{"formula": "monoclinic ZrO2", "sg": "P21/c", "case": "Ge on Zr's site next to Sc on Zr's site, charge 0, spin 1/2, about C1 symmetry, nucleus: Zr with 7 O at 2.04 to 2.29 Å, 6.73 Å from the atom with the most spin", "xc": "r2SCAN on HSE06 geometries", "remark": "a lower, rearranged state exists", "C_Q(⁹¹Zr) [MHz]": -24.2, "Voronoi atomic spin population ρ [electrons]": 0.000}